Simulation summary

Task: estimate the DFT-PBEsol result for Cd incorporated on the Ga sublattice (Cd_Ga) (next to 1 Ga and 3 Te) in a sheet of Ga2TeS (1 of 18 replaced).
Answer: energy of substitution 0.7 eV

Task: estimate the DFT-PBEsol result for La incorporated on the Ca sublattice (La_Ca) (site 1 of 2) in SmCa4B3O10 in #8 (1 of 8 replaced).
Answer: energy of substitution -0.7 eV